Calculated properties

- triclinic ordered SrSmGa₀.₇₅Al₀.₂₅O₄ (#2), start: r²SCAN, carriers: both: G0W0@r²SCAN (remark: without spin-orbit coupling) electron effective mass m* from single-shot GW along the axis of smallest mass 0.52 m₀, largest principal electron effective mass (G₀W₀) 0.92 m₀, assured conduction-band density of states effective mass in the G0W0 approximation 0.64 m₀, G0W0 Fermi surface complexity factor for electrons 1, assured electron Fermi-surface complexity factor Nv*K* at the G₀W₀ level 1, G0W0 hole effective mass along the lightest direction 0.83 m₀